DFT results

compound  system  method  remark  result
methylated amorphous SiO2 (a model of SiOCH), with 2.8 Si-CH3 and 1.4 OH per nm²  reaction O-H* + RuCpEt(CO)2 → O-Ru(C5H5)(CO)2* + C2H6 (RuCpEt(CO)2 = dicarbonyl(cyclopentadienyl)(ethyl)ruthenium) at a full inhibitor layer of (dimethylamino)trimethylsilane (bound by SiMe3(NMe2) + H* → SiC3H9* + C2H7N; 0.7 per nm²), 1.45 nm² cell, gas at 10 Pa  transition-state theory on ωB97M-V//r2SCAN+rVV10  not checked against measurements; a higher saddle may lie on the way; an unconfirmed saddle; one patch of a glass that a learned potential made; the slab may have a lower form; with estimated vibrations  log10 of the net rate per site in s⁻¹, ignoring competing reactions (150 °C) -26.5; log10 of the net rate per site in s⁻¹, ignoring competing reactions (250 °C) -21.7; log10 of the net rate per site in s⁻¹, ignoring competing reactions (350 °C) -18.4
bare (111) face of copper  reaction [C6H4N3]* + HfCp(NMe2)3 → NMe2* + [C6H4N3]Hf(C5H5)(NMe2)2* (HfCp(NMe2)3 = (cyclopentadienyl)tris(dimethylamido)hafnium) at a full inhibitor layer of benzotriazole (bound by benzotriazole → C6H4N3* + ½ H2; 4.7 per nm²), less one molecule per cell,, 1.48 nm² supercell, gas pressure 10 Pa  transition-state theory on r2SCAN+rVV10  not checked against measurements; a higher saddle may lie on the way; a surface atom is drawn up, over an unknown barrier; from a constrained structure, not a true saddle; with estimated vibrations  log10 of the net rate per site in s⁻¹, ignoring competing reactions (150 °C) -22.6; log10 of the net rate per site in s⁻¹, ignoring competing reactions (250 °C) -18.8; log10 of the net rate per site in s⁻¹, ignoring competing reactions (350 °C) -16.5
pristine (100) surface of TiN  reaction AcOH → OAc* + H* (by O-H scission, with the H going to the surface's N; AcOH = acetic acid), 1.16 nm² supercell, gas pressure 10 Pa  transition-state theory on optB88-vdW//r2SCAN+rVV10  r2SCAN+rVV10 missed its lab check on sticking probabilities; its electronic state is in doubt; the product can fall back, so it assumes a further step that takes 1 s; the saddle may be that of another motion  log10 of the net rate per site in s⁻¹, ignoring competing reactions (150 °C) 4.5; log10 of the net rate per site in s⁻¹, ignoring competing reactions (250 °C) 2.6; log10 of the net rate per site in s⁻¹, ignoring competing reactions (350 °C) 0.1; log10 of the net rate per site in s⁻¹, ignoring competing reactions (450 °C) -1.7
non-crystalline HfO₂ with 6.7 surface OH groups per square nanometer  reaction [C6H6N]* + MoO2Cl2 → Cl* + [C6H6N]MoO2Cl at a full inhibitor layer of aniline (bound by aniline + OH* → C6H6N* + H2O; 4.2 per nm²), less one molecule per cell,, 1.19 nm² supercell, gas pressure 10 Pa  transition-state theory on optB88-vdW//r2SCAN+rVV10  not checked against measurements; from a constrained structure, not a true saddle; in the adsorbed product the ligand only bridges to the surface; one patch of a glass that a learned potential made; the constraint may raise the top; with estimated vibrations  log10 of the net rate per site in s⁻¹, ignoring competing reactions (250 °C) -0.2; log10 of the net rate per site in s⁻¹, ignoring competing reactions (400 °C) -0.4; log10 of the net rate per site in s⁻¹, ignoring competing reactions (550 °C) -0.5
bare (110) face of molybdenum  reaction MoO2Cl2 → MoO2Cl* + Cl* at a full inhibitor layer of hexafluoroacetylacetone (enol) (bound by Hhfac → C5HO2F6* + ½ H2; 2.6 per nm²), 1.54 nm² supercell, gas pressure 10 Pa  transition-state theory on optB88-vdW//r2SCAN+rVV10  not checked against measurements; from a constrained structure, not a true saddle; other bonds change too; the top may be a constrained point on the way into the layer; with estimated vibrations  log10 of the net rate per site in s⁻¹, ignoring competing reactions (250 °C) -18.8; log10 of the net rate per site in s⁻¹, ignoring competing reactions (400 °C) -14.8; log10 of the net rate per site in s⁻¹, ignoring competing reactions (550 °C) -12.2
bare (0001) face of ruthenium  reaction [C2H5O]* + RuCp2 → C5H5* + [C2H5O]Ru(C5H5) (RuCp2 = bis(cyclopentadienyl)ruthenium) at a full inhibitor layer of ethanol (bound by EtOH → C2H5O* + ½ H2; 5.7 per nm²), 1.57 nm² supercell, gas pressure 10 Pa  transition-state theory on optB88-vdW//r2SCAN+rVV10  not checked against measurements; a lower path may exist; from a constrained structure, not a true saddle; with estimated vibrations  log10 of the net rate per site in s⁻¹, ignoring competing reactions (150 °C) -34.1; log10 of the net rate per site in s⁻¹, ignoring competing reactions (250 °C) -27.7; log10 of the net rate per site in s⁻¹, ignoring competing reactions (350 °C) -23.3
amorphous Si₃N₄, surface groups: 4.3 NH₂/nm² + 4.3 NH/nm²  reaction N-H* + HfCl4 → N-HfCl3* + HCl at a full inhibitor layer of HCOOH (bound by HCOOH + NH2* → CHO2* + NH3; 4.3 per nm²), 1.16 nm² supercell, gas pressure 10 Pa  transition-state theory on optB88-vdW//r2SCAN+rVV10  not checked against measurements; its edge-sharing tetrahedra may be unusually reactive; one patch of a glass that a learned potential made; the slab has a lower form; with estimated vibrations  log10 of the net rate per site in s⁻¹, ignoring competing reactions (150 °C) -7.2; log10 of the net rate per site in s⁻¹, ignoring competing reactions (250 °C) -3.3; log10 of the net rate per site in s⁻¹, ignoring competing reactions (350 °C) -1.1
non-crystalline Al₂O₃ with 7.2 surface OH groups per square nanometer  reaction OH* + AcOH → OAc* + H2O (AcOH = acetic acid), 1.11 nm² supercell, gas pressure 10 Pa  transition-state theory on rev-vdW-DF2//r2SCAN+rVV10  this method missed its lab check on sticking probabilities; includes a surface proton's move; one patch of a glass that a learned potential made; other bonds change too; the slab has a lower form; with estimated vibrations  log10 of the net rate per site in s⁻¹, ignoring competing reactions (150 °C) 4.5; log10 of the net rate per site in s⁻¹, ignoring competing reactions (250 °C) 4.5; log10 of the net rate per site in s⁻¹, ignoring competing reactions (350 °C) 4.3; log10 of the net rate per site in s⁻¹, ignoring competing reactions (450 °C) 4.0